DFT results

low-density a-InGaZnO4 (ρ = 5.24 g/cm³), H atom (neighbours Ga at 1.59 Å (which has 4 O), Zn at 1.91 Å (3 O); nearest O at 2.76 and 2.84 Å) at an O vacancy holding two H (charge 0; as two H on metals; the missing O was bonded to 2 Ga and 1 Zn; nearest metals Ga at 1.9 Å, Zn at 2.1 Å, Ga at 2.2 Å, In at 3.4 Å and Ga at 3.7 Å) | LAK on r2SCAN geometries (remark: such values missed their lab check, which had only other elements; a learned potential made the glass) | quadrupole coupling C_Q of ²H 0.087 MHz | field-gradient asymmetry η 0.09